DFT results

α-alumina, Rh_Al, charge -3, spin 1/2, about C1 symmetry, nucleus: Al with 6 O at 1.77 to 2.04 Å, 3.02 Å from the atom with the most spin by PBEsol on HSE06 geometries (remark: this charge is never the stable one) => ²⁷Al quadrupolar coupling constant -6.82 MHz, atomic spin population (Voronoi partitioning) 0.001 electrons
wurtzite aluminum nitride (space group P6₃mc), Cr_Al, charge -1, spin 2, about C3v symmetry, nucleus: Al with 4 N at 1.88 to 1.90 Å, 5.36 Å from the atom with the most spin, mean of 6 alike by r2SCAN on HSE06 geometries => ²⁷Al quadrupolar coupling constant 1.93 MHz, atomic spin population (Voronoi partitioning) 0.001 electrons